Computed values

When the etch step (*N)3Si(NH2) + HCl(g) → (*N)3SiCl + NH3(g) (HCl replacing NH2) on β-Si3N4(10-10) with surface group densities of 4.5 nm⁻² for NH2 and 4.5 nm⁻² for NH (simulation box with 1.32 nm² in-plane area) is calculated with HSE06-D3(BJ)//r²SCAN+rVV10 (remark: not checked against measurements; a proton is already shared or passed in the adsorbed state), the E_ads = E(surface + reactant) − E(surface) − E(reactant) is -1.57 eV.
When a C atom (in C6H18N3Zr; bonded to 3 H and N; one of 6 alike) of the adsorbed product of the step O-H* + Zr(NMe2)4 → O-Zr(NMe2)3* + HNMe2 on (0001)-oriented α-Al2O3 with its surface hydroxylated to 15.3 bridging OH per nm² (0.73 nm⁻² coverage) is calculated with PBEsol ΔSCF on r²SCAN+rVV10 geometries (remark: not checked against measurements; the product may have lower forms), the carbon 1s core-level binding-energy shift relative to gas-phase TDMAZ C bonded to 3 H and N, averaged over 8 atoms is -1.48 eV.
When an O atom (neighbours Ga at 1.83 Å (which has 4 O), Ga at 1.94 Å (5 O), Ga at 1.96 Å (4 O); 2.61 Å from the defect) at an O vacancy holding two H (charge 0; as two H on metals; the missing O was bonded to 3 Ga; nearest metals Ga at 1.8 Å, Ga at 2.1 Å, Ga at 2.2 Å, Ga at 3.1 Å and Zn at 3.4 Å) in amorphous Ga-Zn-O with Ga:Zn = 5:1 is calculated with HSE06 ΔSCF on r²SCAN geometries (remark: not checked against measurements; a learned potential made the glass), the ΔEB(O 1s) with respect to the pristine-film O average is 0.47 eV.
We ran B2GP-PLYP-D3(BJ)//ωB97X-D3(BJ) on the gas-phase ion-pair formation e⁻ + Co(EtCp)F → Co(EtCp)⁺ + F⁻ + e⁻ (remark: not checked against measurements) and found that its reaction threshold energy from thermochemistry at 0 K is 8.58 eV.
When sulfur replacing oxygen in ordered Hf0.5Zr0.5O2 [Pc, monoclinic] (polar orthorhombic phase, Hf and Zr in alternate (001) planes, charge -1, spin 1/2, on the O site with 1 Hf and 2 Zr at a mean 2.11 Å, about C1 symmetry, nucleus: O with 2 Zr at 2.01 to 2.28 Å and 1 Hf at 2.07 Å, 2.28 Å from the atom with the most spin) is calculated with PBEsol on HSE06 geometries, the isotropic hyperfine interaction with the oxygen-17 nucleus is -3.67 MHz, the anisotropic ¹⁷O hyperfine coupling constant b (A∥ = a + 2b) is -1.61 MHz, the ¹⁷O quadrupolar coupling constant CQ is 1.91 MHz and the net unpaired spin inside the atomic Voronoi polyhedron is 0.043 electrons.
We ran r²SCAN + one-dimensional multiphonon theory with HSE06 coupling on a defect pair of a hydrogen interstitial and indium replacing gallium in GaN (total magnetization (μB): 1 for q = 0, 0 for q = -1, metastable minimum for q = 0) (remark: one charge is never the lowest (negative U); the pair isn't bound at some charges; such values missed their lab check badly, and real capture can be far faster) and found that its direct NMP electron capture cross section, 300 K, charge state 0 is 4.7e-14 cm².
We ran LC-ωPBE-D3(BJ)/SMD//B3LYP-D4 on the aqueous cleavage of the Ga-O bond of Ga(OH)2(H2O)-OZn(OH)(H2O)2 (a cluster model of an oxide of In, Ga, Zn or Sn, such as IGZO or ITO) by HF (3 further explicit waters, etchant at 1 mol/L, a path on which the metal first binds the new group) (remark: this method missed its lab check; includes the metal's uptake of water; the metal may hold too few waters; forms with a further bridge, which can be much lower, were left out) and found that its free energy of the pre-reaction complex with respect to the isolated reactants at 25 °C is -31.2 kJ mol⁻¹, its Gibbs free energy change at 25 °C from the separated reactants to transition state 1 (Ga-F bond-forming step) is -2.0 kJ mol⁻¹ and its ΔG of TS2 vs. separated reactants (Ga–O cleavage, 25 °C) is 8.1 kJ mol⁻¹.
We ran optB88-vdW//rev-vdW-DF2 on the reaction Cu(P(CH3)3)(acac)* → Cu(acac)* + P(CH3)3* on Al/Cu-terminated η2-CuAl(001) (axes b < c < a) (acac: acetylacetonate) (remark: the same calculation in rev-vdW-DF2 missed its lab check) and found that its activation barrier relative to the adsorbed reactant is 0.76 eV and its ETS − E(gas-phase reactant) is -2.73 eV.